Simulation summary

amorphous InGaZnO4 of low density (5.24 g/cm³), Zn atom (bonded to 4 O; 3.35 Å from the defect) at an O vacancy (charge +2; the missing O was bonded to 1 In, 1 Ga and 1 Zn; nearest metals Zn at 2.2 Å, Ga at 3.0 Å, Zn at 3.4 Å, In at 3.4 Å and Zn at 3.4 Å)
functional: HSE06 on r2SCAN geometries
remark: such values missed their lab check; a learned potential made the glass; the structure isn't a minimum in HSE06; includes a lasting rearrangement of the glass
⁶⁷Zn C_Q: 22.1 MHz

amorphous Ga-Zn oxide (Ga:Zn = 1:5), Zn atom (with a share of the trapped electrons; neighbours O at 2.07, 2.17 and 2.21 Å; H at 1.74 Å; nearest metal Zn at 2.43 Å; 1.69 Å from the defect) at an O vacancy holding one H (charge -1; as H on metal; the missing O was bonded to 4 Zn; nearest metals Zn at 1.7 Å, Zn at 2.1 Å, Zn at 2.2 Å, Zn at 2.7 Å and Ga at 3.1 Å)
functional: LAK on r2SCAN geometries
remark: such values missed their lab check; a learned potential made the glass; it may ionize in a larger cell; metals trap two of the electrons, and in HSE06 such forms are almost never as stable as charge +1
⁶⁷Zn C_Q: -13.5 MHz
η (EFG): 0.71